DFT results

Calculations on SrPdIn4 in P21/m with rVV10 yield a density of states within about 0.4 eV of the Fermi level of 0.414 states/eV per atom.
With DFT-HSE06, we obtain for B substituting for N in Hf3Zn3N in Fd-3m (1 in 4) a density of states within about 0.4 eV of the Fermi level of 0.455 states/eV per atom.
Calculations on a neutral Ca vacancy defect (VCa) in CaAu2 in Imma (24-atom cell) with DFT-r2SCAN yield a density of states within about 0.4 eV of the Fermi level of 0.289 states/eV per atom.
With DFT-PBEsol, we obtain for V2Ga in Fmmm a density of states within about 0.4 eV of the Fermi level of 0.941 states/eV per atom.
Calculations on Co2PtCu4Al3 in P3m1 with DFT-PBEsol yield a density of states within about 0.4 eV of the Fermi level of 0.810 states/eV per atom, a spin polarisation near the Fermi level of -22.95 % and a largest spin moment on one atom of 1.076 μB.
With DFT-r2SCAN, we obtain for Mn substituting for Co (next to 8 Co and 4 Cu) in Co5NiCu2 in Pmm2 (1 in 20) a density of states within about 0.4 eV of the Fermi level of 0.811 states/eV per atom, a spin polarisation near the Fermi level of -64.57 %, a net spin moment of the cell of 41.17 μB and a largest spin moment on one atom of 3.514 μB.
With GFN1-xTB (tight binding), we obtain for neutral interstitial S (S_i) in Ti2S3 in P-31c (40-atom cell) a density of states within about 0.4 eV of the Fermi level of 2.273 states/eV per atom.
With DFT-PBEsol, we obtain for a neutral Co-on-Ta antisite (next to 12 Co, 2 Nb and 2 Ta) in TiTa2NbCo8 in Pmm2 (24-atom cell) a density of states within about 0.4 eV of the Fermi level of 1.444 states/eV per atom, a spin polarisation near the Fermi level of -17.12 %, a net spin moment of the cell of 6.832 μB and a largest spin moment on one atom of 0.973 μB.
Calculations on Nb2Cr3Co in R-3m with r2SCAN+rVV10 yield a density of states within about 0.4 eV of the Fermi level of 1.296 states/eV per atom.
With optPBE-vdW, we obtain for a neutral Sr vacancy defect (VSr) in SrCa3Pd4 in P4/mmm (32-atom cell) a density of states within about 0.4 eV of the Fermi level of 0.415 states/eV per atom.
Calculations on Mo on the Ni site (MoNi) in PdNiGe in P4/nmm (1 in 8) with r2SCAN+rVV10 yield a density of states within about 0.4 eV of the Fermi level of 0.430 states/eV per atom.
With HSEsol, we obtain for Al substituting for Pt in CaYPt2 in Fm-3m (1 in 16) a density of states within about 0.4 eV of the Fermi level of 0.403 states/eV per atom.